ordered Sc0.5Ga0.5N in No. 33 was studied in DFT (r2SCAN), where its enthalpy of formation equals -1.23 eV atom⁻¹. Within DFT (r2SCAN), MnFePd2 in Cmmm is found to have an enthalpy of formation of -0.27 eV atom⁻¹.